Simulation summary

Crystal  Symmetry  Case  Functional  Energy position of the topmost occupied 4f state from r²SCAN+U [eV]  Position of the lowest unoccupied 4f level (r2SCAN+U) [eV]
zircon-type EuAsO4  -  U: 5, valence: 3  r2SCAN+U, with Eu³⁺ and U = 5 eV  -3.3  2.5
PrSeS  P21/c  U: 5, valence: 3  r2SCAN+U, with Pr³⁺ and U = 5 eV  -3.9  2.2
SrEuMgNbO6  #8  U: 5, valence: 3  r2SCAN+U, with Eu³⁺ and U = 5 eV  -4.3  1.6
TmAgF4  #31  U: 5, valence: 3  r2SCAN+U, with Tm³⁺ and U = 5 eV  -3.0  3.1